Simulation summary

atomic Cl adsorbed on Al-terminated θ-CuAl2(001) precovered with 19.2 H per nm², 1.46 nm² cell by rev-vdW-DF2 (remark: the surface itself rearranges) → net Bader charge on the adsorbate -0.79 e, work function change on adsorption -0.23 eV, highest harmonic wavenumber of the adsorbate 307 cm-1
pristine Ru(0001) slab, band of the antisymmetric deformation of CH3 bonded to two Ru (the lower in wavenumber of 2 such; one mode per cell) at the reacting site after the step AlMe3 → AlMe2* + Me*, 1.0 nm² surface cell by rev-vdW-DF2 (remark: not checked against measurements; the product may have lower forms) → infrared intensity (per cell, field normal to the surface) 0.0 km/mol
amorphous InZnO_x (In/Zn = 1/1), In atom (neighbours O at 2.06, 2.14, 2.21, 2.25 and 2.26 Å; nearest metal Zn at 3.01 Å; 3.97 Å from the defect) at an O vacancy with one H 2.7 Å away (charge 0; as H on metal; the missing O was bonded to 2 In and 1 Zn; the metals nearest to the vacant site are In at 1.7 Å, Zn at 2.1 Å, In at 2.2 Å, In at 3.1 Å and Zn at 3.7 Å) by LAK on r2SCAN geometries (remark: not checked against measurements; a learned potential made the glass; the isotropic part lacks core polarization; this form is never the stable one in HSE06) → isotropic ¹¹⁵In hyperfine coupling 38.2 MHz, principal ¹¹⁵In hyperfine value (smallest in size) 36.0 MHz, principal ¹¹⁵In hyperfine value (middle in size) 36.3 MHz, principal ¹¹⁵In hyperfine value (largest in size) 42.4 MHz
otherwise clean Ge(001)-2×1, reaction F* + H* → HF(g) (recombinative desorption) at the two atoms of one dimer (Ge-F and Ge-H), 2.56 nm² cell by r2SCAN+rVV10 → F-H distance at the transition state (a bond that the reaction forms) 1.23 Å, Ge-H distance at the transition state (a bond that the reaction breaks) 1.80 Å, Ge-F distance at the transition state (a bond that the reaction breaks) 2.02 Å, lower bound on the transition state's imaginary frequency 1084 cm-1